DFT results

PBEsol predicts that Hf2AgZn2 (space group P4/mbm) has a density of states within about 0.4 eV of the Fermi energy of 0.619 states/eV per atom.

HLE16 gives the (11-20) surface of KCuTe (space group P-6m2) (15.4 Å film) an electron affinity χ of 2.62 eV.

PBEsol gives neutral Pd on the W site in WPd2 (space group Immm, No. 71) (palladium-rich, 27 atoms/cell) an E_f of -0.06 eV.

HISS gives 2H-niobium(IV) telluride a density of states within about 0.2 eV of the Fermi energy of 0.764 states/eV per atom.

LDA gives the (010) facet of CsTl4I5 (space group Immm, No. 71) (d_slab = 10.6 Å) an electron affinity χ of 2.79 eV.

PBEsol gives MoPd2Ge3 (space group Pmc2_1, No. 26) a lowest Γ-point phonon frequency excluding acoustic modes (imaginary reported as negative) of 84.73 cm-1.

rev-vdW-DF2 predicts that BaSrAs4F16 (space group C2/m, No. 12) (remark: doubtful) has a conduction-band effective mass of 3.12 m_e.

r²SCAN+rVV10 gives FeCl4 (space group Cmmm) a maximum spin magnetic moment on a single atom of 3.334 μB.